Task: estimate the r2SCAN result for the Ca-Ni-Ir-Ga compound CaNiIr₂Ga₄ (No. 166).
Answer: reflectance at 450 nm 47 %, reflectance at 550 nm 56 %, reflectance at 633 nm 60 % and reflectance at 650 nm 59 %

Task: estimate the r2SCAN result for La2PtAgGe4 (Amm2).
Answer: reflectance at 450 nm 49 %, reflectance at 550 nm 51 %, reflectance at 633 nm 54 % and reflectance at 650 nm 54 %

Task: estimate the r2SCAN result for the Ba-Pt-In compound Ba₃Pt₄In₄ (No. 71).
Answer: reflectance at 450 nm 45 %, reflectance at 550 nm 46 %, reflectance at 633 nm 47 % and reflectance at 650 nm 47 %

Q: What does r2SCAN give for SrCuSi (P63/mmc)?
A: The reflectance at 450 nm is 60 %, the reflectance at 550 nm is 67 %, the reflectance at 633 nm is 65 % and the reflectance at 650 nm is 64 %.